[r²SCAN] Ta2Nb2Mn (space group I4/mmm): absorption cross section per unit volume of a small sphere in water from 400 to 700 nm = 11 μm²/μm³, absorption cross section per unit volume of a small sphere in water from 700 to 1350 nm = 4.1 μm²/μm³
[r²SCAN] CaCo2Ga3 (space group Cmcm): electron occupation of the 3d subshell per cobalt atom = 7.9, EF-referenced center of mass of the occupied Co 3d partial DOS = -2.32 eV, electron occupation of the 4s subshell per gallium atom = 1.2, EF-referenced center of mass of the occupied Ga 4s partial DOS = -7.03 eV, electron occupation of the 4p subshell per gallium atom = 2.6, EF-referenced center of mass of the occupied Ga 4p partial DOS = -3.46 eV
[r²SCAN] UIrGe2 (space group Immm): electron occupation of the 6d subshell per uranium atom = 2.7, EF-referenced center of mass of the occupied U 6d partial DOS = -3.40 eV, electron occupation of the 5f subshell per uranium atom = 3.0, EF-referenced center of mass of the occupied U 5f partial DOS = -0.74 eV, electron occupation of the 5d subshell per iridium atom = 7.9, EF-referenced center of mass of the occupied Ir 5d partial DOS = -3.34 eV
[r²SCAN] La2(CN2)3 (space group R-3c): electron occupation of the 2p subshell per nitrogen atom = 3.8, centroid of the occupied N 2p PDOS (E_VBM = 0) = -2.61 eV